Q: What does HSE06 give for the La–H complex (La_Hf–H_i) in polar orthorhombic HfO2 in Pca21 (charge +1, spin 1/2, about C1 symmetry, nucleus: Hf with 7 O at 2.02 to 2.24 Å, 2.11 Å from the atom with the most spin) (remark: a lower, rearranged state exists; the electron may be partly the host's own; the isotropic part lacks core polarization)?
A: The principal ¹⁷⁷Hf hyperfine value (smallest in size) is -23.6 MHz, the principal ¹⁷⁷Hf hyperfine value (middle in size) is -25.3 MHz and the principal ¹⁷⁷Hf hyperfine value (largest in size) is -27.3 MHz.